Computed values

Q: What does an independent-particle absorption spectrum (r2SCAN, shifted to HSE06's gap) give for Ba$_{3}$O$_{5}$Si (I4/mcm)?
A: The calculated optical absorption edge minus bandgap is 0.55 eV.